Simulation summary

- tetragonal Pd<sub>2</sub>CuIn (I4/mmm, tetragonal), neutral Pd antisite on the Cu site (PdCu), relative to the pure elements, supercell of 32 atoms: PBEsol formation energy -0.28 eV
- ZrNbGa (P4/nmm): PBEsol density of states N(E) averaged over approximately E<sub>F</sub> ± 0.2 eV 0.803 states/eV per atom, elastic stiffness coefficient c<sub>11</sub> 165.0 GPa, elastic stiffness coefficient c<sub>12</sub> 168.7 GPa, elastic stiffness coefficient c<sub>13</sub> 81.59 GPa, elastic stiffness coefficient c<sub>33</sub> 286.4 GPa, elastic stiffness coefficient c<sub>44</sub> 73.29 GPa
- RbTlO (C2/m), (110) surface, 10.6 Å film: HLE16 electron affinity (EA) 1.07 eV
- tetragonal Ga<sub>5</sub>P<sub>4</sub>As (100) surface (I-4m2, tetragonal), t<sub>film</sub> = 7.8 Å: PBEsol E<sub>vac</sub> − E<sub>VBM</sub> 5.22 eV
- triclinic Cu<sub>7</sub>GaAl<sub>4</sub> (P-1, triclinic): r2SCAN density of states N(E) averaged over approximately E<sub>F</sub> ± 0.4 eV 0.213 states/eV per atom
- tetragonal FrLiHgS<sub>2</sub> (I-4m2, tetragonal), neutral vacancy on the Li sublattice (VLi), 25 atoms per supercell: r2SCAN mean outward displacement of first-shell atoms from the defect site 0.195 Å, displacement d<sub>max</sub> of the most displaced host atom 0.212 Å
- TaPt (Pmma), (001) surface, 19.9 Å film: r2SCAN+SOC vacuum work function 4.06 eV
- Ba3As2S8 (P-3m1): PBEsol compression modulus 37 GPa
- monoclinic Mg<sub>2</sub>Pd<sub>2</sub>Ga<sub>3</sub> (001) surface (C2/m, monoclinic), t<sub>film</sub> = 6.2 Å: HSE06 vacuum work function 4.05 eV
- β-calcium tetraborate, Sb atom occupying a Ca lattice site (SbCa), 1/4 substitution: PBEsol net magnetic moment of the simulation cell (spin only) 1 Bohr magnetons, largest local spin magnetic moment μ<sub>spin</sub> 0.267 Bohr magnetons
- orthorhombic CaCuIn<sub>2</sub> (Cmcm, orthorhombic), Zr atom occupying a Ca lattice site (ZrCa), 1/8 substitution: PET-OMat-S (machine-learned potential) substitution energy 1.16 eV
- hexagonal Pt<sub>3</sub>Al<sub>2</sub> (10-11) surface (P6<sub>3</sub>/mmc, hexagonal), t<sub>film</sub> = 8.8 Å: PET-OMat-S (machine-learned potential) surface energy γ 1.40 J/m2
- trigonal YScCu<sub>2</sub>Ga<sub>2</sub> (11-20) surface (P-3m1, trigonal), t<sub>film</sub> = 8.5 Å: HSE06 vacuum work function 4.10 eV
- InGa3Al3Sb7 (P1): HSE06 theoretical max. energy gap near E<sub>F</sub> 1.213 eV, theoretical HOMO-LUMO gap 1.213 eV
- monoclinic TiSiO<sub>4</sub> (titanium orthosilicate) (P2<sub>1</sub>/c, monoclinic), (001) facet, t<sub>film</sub> = 9.5 Å: LAK E<sub>vac</sub> − E<sub>VBM</sub> 6.78 eV
- YZn3, (001) film, about 10 Å thick: HSE06 theoretical bandgap energy 0.00 eV
- rhombohedral SbP (antimony monophosphide) (R3m, rhombohedral), two-dimensional crystal, 1 monolayer: LDA (remark: doubtful) electron affinity (EA) 3.78 eV
- LaZrCu (Cmcm), (100) surface, 10.1 Å film: r2SCAN average nearest-neighbor distance 2.787 Å, z<sub>max</sub> − z<sub>min</sub> of the slab's atomic positions 9.306 Å, shortest interatomic distance 2.515 Å
- hexagonal Zr<sub>2</sub>MoB<sub>6</sub> (10-10) surface (P6/mmm, hexagonal), t<sub>film</sub> = 13.9 Å: r2SCAN+SOC theoretical bandgap energy 0.00 eV
- triclinic LaFeAl<sub>11</sub> (P-1, triclinic), neutral interstitial La (La<sub>i</sub>), relative to the pure elements, supercell of 26 atoms: HSE06 (remark: doubtful: it includes the strain energy of another functional's geometry) formation energy 4.32 eV
- tetragonal TaCuAl<sub>2</sub> (P4/mmm, tetragonal), neutral Al antisite on the Cu site (AlCu), 32 atoms per supercell: r2SCAN mean outward displacement of first-shell atoms from the defect site 0.031 Å, displacement d<sub>max</sub> of the most displaced host atom 0.071 Å
- BaMg2Si2 (I4/mmm), (100) surface, 6.9 Å film: MACE-MPA-0 (machine-learned potential) surface energy γ 0.85 J/m2
- trigonal In<sub>2</sub>Al<sub>4</sub>P<sub>5</sub>As (P3m1, trigonal): LDA compression modulus 81 GPa
- ZrMoN2 (Pnma), O substituting for N (next to 3 Mo and 3 Zr), 1 in 16: r2SCAN a 5.513 Å, b 3.041 Å, c 10.52 Å, mean dopant–neighbour distance over the 6 closest atoms 2.289 Å, volumetric strain based on volume per atom 0.084 %